First-principles data

1. V5Ge in Cmmm, orthorhombic: r2SCAN+SOC (remark: doubtful: it includes the strain energy of another functional's geometry) ΔEf -0.22 eV per atom
2. SrH2Se2 in C2/m, monoclinic: CAM-B3LYP calculated E_gap 6.78 eV
3. CuSiTe3 in R-3, rhombohedral: HSE06+D3(BJ) volume per atom 23.5 Å³/atom
4. CdAg2SiS3Te in Cm, monoclinic: HSE06 calculated Eg^dir 1.746 eV
5. Ga3Al5O12 in P1, triclinic: r2SCAN+D4 volume per atom 8.6 Å³/atom
6. Cr3Sr2As2O2 in I-4m2, tetragonal, at 4 GPa: HISS calculated E_gap 0.00 eV
7. AlIn5N5As in P3m1, trigonal: PET-OMAD-S (machine-learned potential) bulk modulus 113 GPa
8. GeSi7 in Pm, monoclinic: B1WC (remark: doubtful) calculated Eg^dir 1.081 eV
9. Bi2Au2KRb2Cs in Pm, monoclinic: MACE-MPA-0+D3(BJ) (machine-learned potential) bulk modulus 19 GPa
10. CuYSe2 in P2/m, monoclinic: PBEsol bulk modulus 62 GPa
11. Ni2NbSi2 in I4/mmm, tetragonal: PBEsol (remark: without LO-TO splitting) maximum zone-center phonon frequency (no LO-TO splitting) 554 cm^-1
12. Al5In2N4As3 in R3m, rhombohedral: PBEsol calculated E_gap 0.00 eV
13. Ru3V2 in I4/mmm, tetragonal: r2SCAN near-Fermi-level density of states (DOS, window half-width ≈ 0.2 eV) 0.775 states/eV per atom
14. GaCuZr6 in Pm-3, cubic: r2SCAN volume per atom 20.3 Å³/atom
15. Al2Er in P6/mmm, hexagonal: HSE06 net spin moment 1.01 μB per atom [expt.: Al2Er (phase not stated): saturation moment per atom 2.35 μB (4.2 K)]
16. MoTiS2Te2 in P-6m2, hexagonal: PBEsol+DMFT max. long-lived d moment (PM state) 0.170 μ_B, maximum short-time (τ = 0) d-shell moment 1.773 μ_B
17. BeZn2Ge3As6 in C2: PBEsol bulk modulus 71 GPa
18. Ga2In3N5 in R3m, rhombohedral: PET-OMat-S (machine-learned potential) bulk modulus 132 GPa
19. CdNa2STe in P3m1, trigonal, +3.38% shear strain between [1-100] and [0001]: MACE-MPA-0 (machine-learned potential) total energy per atom referenced to zero strain 1.065 meV/atom, τ 0.369 GPa
20. Ga4CO4 in I-4, tetragonal, +1% uniaxial strain along [110]: PBEsol total energy per atom referenced to zero strain 0.465 meV/atom, σ (uniaxial, tension positive) 1.170 GPa
21. ReMoS3Te in P3m1, at 6 GPa: r2SCAN+D3(BJ) near-Fermi-level density of states (DOS, window half-width ≈ 0.2 eV) 0.347 states/eV per atom
22. Al3Cu3NbTa in P4mm, tetragonal, +3% biaxial strain in the (001) plane: r2SCAN lowest q = 0 optical phonon frequency ν_opt (minus sign if imaginary) 111.5 cm^-1
23. Al3MgSr in I-4m2, tetragonal: HSE06 lowest q = 0 optical phonon frequency ν_opt (minus sign if imaginary) 119.7 cm^-1
24. Pt3NiW in Cm, monoclinic: PBEsol volume per atom 14.2 Å³/atom
25. Ba2SnBiO6 in Fm-3m: N12-SX calculated E_gap 0.00 eV
26. Al3Y4N7 in R3m, rhombohedral: r2SCAN ΔEf -1.48 eV per atom
27. LaScNi2 in Amm2: HSE06 volume per atom 19.5 Å³/atom
28. Zn4Cd2MgO7 in Cm, monoclinic, -0.5% biaxial strain in the (001) plane: r2SCAN calculated Eg^dir 1.390 eV
29. CaSrS2 in R-3m, rhombohedral: HSE06 calculated E_gap 3.42 eV
30. Al2Ga3P4As in R3m, rhombohedral: sX-LDA calculated E_gap 1.77 eV
31. Pb2AlNbO6 in Pmm2: MACE-MPA-0 (machine-learned potential) volume per atom 13.0 Å³/atom
32. SnCdF6 in Fm-3m, cubic: PBEsol (remark: without LO-TO splitting) maximum zone-center phonon frequency (no LO-TO splitting) 618 cm^-1